First-principles data

Formula & Space group & System & Theory & Remark & Result \\
\hline
(101) surface of α-cristobalite SiO$_{2}$ with 4.9 Q³ silanols/nm² & - & band of the Si-O stretch of OH bonded to Si (mixed with the motion of the slab's own bonds; bend of OH bonded to Si; the highest in wavenumber of 3 such; one mode per cell) at the reacting site after the step O-H* + Si(nPr)(OMe)3 → O-Si(nPr)(OMe)2* + MeOH, in-plane cell area of 1.6 nm² & r²SCAN+rVV10 & such values missed their lab check in r2SCAN+rVV10; the product may have lower forms & harmonic wavenumber 1008 cm-1 \\
polar orthorhombic (Pca21) Hf0.5Zr0.5O2 with Mn on 9.38% of the cation sites and compensating vacancies on 4.69% of the O sites & - & stress-free, one quasi-random Zr15Hf14Mn3O61 cell, single domain, axis 1 the long one and 3 along the polarization as counted from fluorite & PBEsol & not checked against measurements & elastic constant C44 62 GPa; elastic constant C55 62 GPa; elastic constant C66 85 GPa \\
cubic boron arsenide & - & point defect Cu$_{\mathrm{i}}$, [defect] = 1×10²⁰ cm⁻³, q = +1, ignoring scattering from mobile carriers & PBEsol (partly with r²SCAN force constants) + T-matrix and Boltzmann transport & the same calculation in r2SCAN missed its lab check on dopants that give free carriers & lattice thermal conductivity at 300 K (free paths limited by boundaries to 20 nm) 18.3 W/(m K); lattice thermal conductivity at 300 K (free paths limited by boundaries to 100 nm) 47.0 W/(m K); lattice thermal conductivity at 300 K (free paths limited by boundaries to 1000 nm) 87.6 W/(m K) \\
Pca2₁ HfO$_{2}$ with 3.12% Be on cation sites, compensated by vacancies on 1.56% of O sites & - & cell and ions relaxed to zero stress, single Hf$_{31}$BeO$_{63}$ SQS cell & r²SCAN+rVV10 & - & effective coordination number of Be 3.0; mean bond length of Be 1.565 Å; effective coordination number of Hf 6.7; mean bond length of Hf 2.126 Å; effective coordination number of O 3.3; mean bond length of O 2.100 Å \\
gaseous CrF4 & - & name: chromium tetrafluoride & CCSD(T)//ωB97X-D3(BJ) & not checked against measurements; a large triples correction & vertical ionization energy 12.09 eV; adiabatic ionization energy 11.85 eV; vertical electron affinity 2.25 eV; adiabatic electron affinity 3.43 eV; anion vertical detachment energy 4.63 eV \\
gaseous MoF6 & - & name: molybdenum hexafluoride & PBE0-D3(BJ)//ωB97X-D3(BJ) & not checked against measurements & vertical ionization energy 14.97 eV; adiabatic ionization energy 13.46 eV; vertical electron affinity 3.49 eV; adiabatic electron affinity 4.00 eV; anion vertical detachment energy 4.45 eV \\
Lu/Nb co-doped tetragonal HfO$_{2}$ (P42/nmc) with 12.5% Lu and 12.5% Nb on the cation sites & - & cell and ions relaxed to zero stress, single Hf$_{24}$Lu$_{4}$Nb$_{4}$O$_{64}$ SQS cell & r²SCAN+rVV10 & this method missed its lab check & mean static permittivity (at fixed strain) 38.9; lowest principal static permittivity (at fixed strain) 20.8; middle principal static permittivity (at fixed strain) 44.4; highest principal static permittivity (at fixed strain) 51.4 \\
polar AbA BcB configuration of parallel bilayer WS$_{2}$ & - & stacking listed bottom to top, anions in uppercase, under an out-of-plane electric field D/ε0, positive pointing up, fixed atomic positions & rev-vdW-DF2 & not checked against measurements & calculated band gap at 2 V/nm 1.352 eV \\
gas-phase dissociative ionization e⁻ + Co(tmeda) → Co⁺ + tmeda + 2 e⁻ & - & tmeda: tetramethylethylenediamine & ωB97M-V//ωB97X-D3(BJ) & not checked against measurements; a ground state's spin is unsure & thermochemical threshold energy at 0 K 8.33 eV \\
the reaction MoCl2* + H* → MoCl* + HCl* on Mo(110) & - & - & r²SCAN+rVV10//rev-vdW-DF2 & the same calculation in rev-vdW-DF2 missed its lab check; probably too high; only an estimate, as no saddle converged & activation barrier from the separately adsorbed reactants 3.28 eV \\
Ga_Hf point defect close to the interface of amorphous HfO$_{2}$ on amorphous InGaZn$_{4}$O$_{7}$ & - & at a depth of 0.7 Å in amorphous HfO$_{2}$ from interface 1, 5-fold coordinated by O & HSE06 & one site in one model; this method missed its lab check; includes rebonding & mass-weighted displacement ΔQ between the charge states (+1/-1) 13.0 amu^½ Å \\
amorphous form of InGaZnO$_{4}$ & - & 11 non-hydroxyl O atoms (those within 4 Å of the defect) at interstitial H (charge +1; as a hydroxyl; nearest metals Ga at 2.4 Å, Zn at 2.6 Å, Ga at 2.6 Å, Ga at 3.1 Å and Zn at 3.1 Å) & r2SCAN & not checked against measurements; a learned potential made the glass; without the cell's charged background, about 0.2 eV higher per unit of positive charge & mean initial-state O 1s binding-energy shift (relative to the same atoms without the defect) 0.16 eV \\
silicon-I & - & point defect N$_{\mathrm{i}}$, defect charge of +1 & PBEsol (partly with r²SCAN force constants) + T-matrix & not checked against measurements; from a small supercell, whose images affect the defect strongly; rough, as an atom is too loosely held to be harmonic & resonant phonon-scattering frequency 1.9 THz \\
chlorine segregated at the Rh(111)∥N-terminated wz-AlN(000-1) coincidence interface & - & one solute per 0.75 nm² of interface, lattice-matched at 4:3 surface cells with a 30° twist, mismatch strain of -0.1% and -0.1% taken up by AlN & RPBE & the same calculation in r2SCAN missed its lab check; an idealized interface, with no sites tried inside the AlN; includes a transfer of charge that parted faces wouldn't have & Rice-Wang change in the work of separation per solute atom (negative if embrittling) (solute on the AlN fracture surface) -2.55 eV \\
gas-phase dissociative ionization e⁻ + AlMe2(SiCl3) → AlMe2⁺ + SiCl3 + 2 e⁻ & - & - & r²SCAN-D4//ωB97X-D3(BJ) & not checked against measurements & thermochemical threshold energy at 0 K 9.19 eV \\
TiO$_{2}$ (bulk) & P42/mnm & etch reaction TiO2(s) + 4 CH3OH(g) → Ti(OCH3)4(g) + 2 H2O(g) & rev-vdW-DF2//r²SCAN+rVV10 & only r2SCAN+rVV10 has a lab check's verdict & overall reaction energy per atom removed 0.58 eV \\
dimerized (100) surface of Si$_{0.5}$Ge$_{0.5}$ with (2×1) periodicity and one hydrogen atom adsorbed on each dimer atom & - & surface Si atom (bonded to H and Ge, and to 2 O of the adsorbate; 0.9 Å above the adsorbate-free surface's top heavy atom) beside reacted RuO4 (split into O3Ru (on Ge and Si) and O (on Si)), adsorption density 0.82 nm⁻² & HSE06 ΔSCF on r²SCAN+rVV10 geometries & its lab check passed, but had no case like this; one random arrangement of the alloy; other products may be lower & core-level Si 2p3/2 binding energy (from the vacuum level of the adsorbate-free surface, calibrated to one measured line) 105.57 eV; core-level Si 2p3/2 binding-energy shift (relative to the substrate's own line) 1.56 eV \\
one Xe atom on free-standing monolayer h-BN with a six-atom hole (one ring) whose 6 rim atoms each carry one H & - & in the van der Waals well & r²SCAN+rVV10 & - & net spin moment 0.00 μB \\
Lu-substituted wurtzite AlN (41.7% cation-site substitution) & - & cell and ions relaxed to zero stress, single Al$_{28}$Lu$_{20}$N$_{48}$ SQS cell & r²SCAN+rVV10 & this method missed its lab check & optical permittivity perpendicular to c 5.18; optical permittivity along c 5.37 \\
heterostructure with two bcc W(110) leads separated by an hcp Ti(0001) spacer 2 atomic layers thick & - & listed bottom to top, 15:14:15 surface-cell match, strain ≤ 1.3%, close-packed rows parallel & PBEsol & the same calculation in r2SCAN missed its lab check; an idealized interface; a layer is distorted or partly rebuilt & work of adhesion (between the Ti and the upper W) 5.42 J/m² \\
amorphous In-Ga-Zn oxide (In:Ga:Zn = 2:3:1) & - & O atom (bonded to 2 Ga and 1 Zn; to 2 Ga and 2 Zn without the defect; 3.21 Å from the defect) at an O vacancy (charge +2; the missing O was bonded to 1 In, 2 Ga and 1 Zn; nearest metals Ga at 1.9 Å, Ga at 2.2 Å, Zn at 2.3 Å, In at 2.7 Å and Ga at 3.0 Å) & LAK on r²SCAN geometries & such values missed their lab check; a learned potential made the glass & quadrupole coupling C_Q of ¹⁷O 5.83 MHz \\
C interstitial at the asymmetric 86° (8 -9 1 5)/(4 -3 -1 -15) grain boundary in hcp Ru & - & site ranked 1 of 84 by stability with a machine-learned interatomic potential (1 = most stable), 0.97 solute atoms/nm² & r2SCAN & - & shortest C-Ru distance 2.08 Å; Bader charge of the C solute -0.90 e; Voronoi volume of the C solute 9.7 Å³ \\
amorphous In-Ga mixed oxide with a molar In-to-Ga ratio of 2:1 & - & Ga atom (bonded to 4 O; 3.51 Å from the defect) at an O vacancy (charge +2; the missing O was bonded to 3 In and 1 Ga; nearest metals In at 2.1 Å, Ga at 2.1 Å, In at 2.4 Å, In at 2.7 Å and Ga at 3.1 Å) & HSE06 on r²SCAN geometries & such values missed their lab check; a learned potential made the glass & quadrupole coupling C_Q of ⁷¹Ga 24.5 MHz \\
the reaction Ti(NH2)(HI)I3* → Ti(NH2)I3* + HI* on N/Ti-terminated TiN(100) & - & - & optB88-vdW//rev-vdW-DF2 & the same calculation in rev-vdW-DF2 missed its lab check; a pose with a barely broken bond is lower; the path may rise further; only an estimate, as no saddle converged & activation barrier from the adsorbed reactant 0.00 eV \\
bixbyite In2O3 & Ia-3 & Mg on In's site, charge -1, on the In site with 6 O at 2.18 Å, atom: O with 3 In at 2.11 to 2.20 Å and 1 Mg at 2.15 Å, 2.1 Å from the defect & r²SCAN ΔSCF & such values missed their lab check & core-level O 1s binding-energy shift (relative to the perfect crystal) -0.70 eV; initial-state part of the O 1s shift (relative to the perfect crystal) -0.80 eV; final-state (screening) part of the O 1s shift (relative to the perfect crystal) 0.10 eV \\
CsCl-type CuBe & - & - & HSE06 & not checked against measurements & Fermi surface area summed over both spins 48.2 Å⁻²; mean Fermi velocity 14.3 ×10⁵ m/s; density of states at the Fermi level 0.200 states/(eV atom) \\
wurtzite aluminum nitride & - & point defect Zn$_{\mathrm{i}}$, q = +2, defect density 1×10²⁰ cm⁻³, RTA at 300 K, without phonon-carrier scattering & PBEsol (partly with r²SCAN force constants) + T-matrix and Boltzmann transport & the same calculation in r2SCAN missed its lab check on dopants that give free carriers; the defect's scattering is probably a little low & phonon frequency (below which 50% of the heat is carried) 4.7 THz; phonon mean free path (below which 50% of the heat is carried) 110 nm \\
the reaction ScCp2* → Sc(Cp)* + (Cp)* on Al/Sc-terminated Al3Sc(111) & - & - & RPBE//rev-vdW-DF2 & - & activation barrier from the adsorbed reactant 0.45 eV \\
rhombohedral antimony(III) telluride & - & point defect C$_{\mathrm{Te}}$, 6c site, 3 Sb neighbors, mean distance 3.00 Å, chemical potentials giving the lowest formation energy: Δμ(C) = 0 eV, Δμ(Te) = -0.22 eV (elemental references) & r²SCAN+rVV10 with HSE06 band edges + a hydrogenic model with r²SCAN's band mass & an unsure finite-size correction; not checked against measurements & formation energy with Fermi level at valence band top (charge 0) 3.85 eV; formation energy with Fermi level at valence band top (charge -1) 3.85 eV \\
Cu (copper) & No. 225 & Zn_Cu at the (111) extrinsic stacking fault & r2SCAN & this method missed its lab check & change in the fault energy per 1% of sites (estimated for a dilute random solution) -2.5 mJ/m² \\
amorphous WO$_{3}$ with an OH density of 4.1 nm⁻², as a model of native W oxide & - & MoCl5 adsorbed, A = 1.46 nm² per cell & transition-state theory on r²SCAN+rVV10 & not checked against measurements; one patch of a glass that a learned potential made & Arrhenius activation energy of molecular desorption (250 °C) 1.33 eV; log10 of the prefactor of molecular desorption in s⁻¹ (250 °C) 18.2; log10 of the rate constant of molecular desorption in s⁻¹ (150 °C) 2.3; log10 of the rate constant of molecular desorption in s⁻¹ (250 °C) 5.4; log10 of the rate constant of molecular desorption in s⁻¹ (350 °C) 7.4; log10 of the rate constant of molecular desorption in s⁻¹ (450 °C) 8.9 \\
amorphous In$_{3}$GaZn$_{2}$O$_{8}$ capped with amorphous Al$_{2}$O$_{3}$ & - & O atom (bonded to 2 Al at 1.72 to 1.93 Å and 1 In at 2.11 Å; 2.4 Å from the defect's centre; 0.9 Å into the amorphous Al2O3 from the interface) at an O vacancy (charge +2; 0.1 Å into the amorphous In3GaZn2O8 from the interface) in a stack & HSE06 ΔSCF & atoms' shifts narrowly missed their lab check; one small model of the interface; includes a wider rearrangement of the stack; atoms move off their sites; includes this model's interface dipole & core-level O 1s binding-energy shift (relative to the mean line inside the amorphous In3GaZn2O8 without the defect) 0.83 eV \\